- amorphous Ga-Zn oxide (Ga:Zn = 1:5), Zn atom (bonded to 4 O; 3.88 Å from the defect) at interstitial H (charge +1; as a hydroxyl; nearest metals Ga at 2.5 Å, Zn at 2.6 Å, Zn at 2.9 Å, Zn at 2.9 Å and Zn at 3.0 Å): DFT (r2SCAN) (remark: such values missed their lab check; a learned potential made the glass) ⁶⁷Zn quadrupole coupling constant (C_Q) -19.0 MHz, EFG asymmetry parameter η 0.83
- amorphous In-Zn oxide (In:Zn = 1:2), Zn atom (bonded to 4 O; 3.93 Å from the defect) at an O vacancy (charge 0; the missing O was bonded to 2 In and 2 Zn; nearest metals In at 1.7 Å, Zn at 2.1 Å, Zn at 2.4 Å, In at 2.6 Å and Zn at 3.2 Å): DFT (r2SCAN) (remark: such values missed their lab check; a learned potential made the glass; it may ionize in a larger cell) ⁶⁷Zn quadrupole coupling constant (C_Q) 22.4 MHz, EFG asymmetry parameter η 0.26
- amorphous gallium zinc oxide with an atomic Ga:Zn ratio of 1:2, Zn atom (bonded to 4 O at 1.89 to 2.04 Å), defect-free, quenched sample 6: HSE06 on r2SCAN geometries (remark: such values missed their lab check; a learned potential made the glass) ⁶⁷Zn quadrupole coupling constant (C_Q) -21.4 MHz